First-principles data

HSE06-D3(BJ)//r2SCAN+rVV10 with a ωB97M-V cluster correction gives the reaction H* + H* → H2(g) (recombinative desorption) at two neighbouring atoms of a step's edge (Ge-H and Ge-H) on H-passivated Si(001)-(2×1) with nonrebonded SB step edges (in-plane supercell area 4.73 nm²) (remark: r2SCAN+rVV10 missed its lab check on barriers; a spin crossing wasn't calculated; a state with two lone dangling bonds may have a lower, spin-polarized form) a forward reaction barrier, E_a,fwd of 2.25 eV and an energy barrier of the reverse surface reaction, from adsorbed products of 0.31 eV.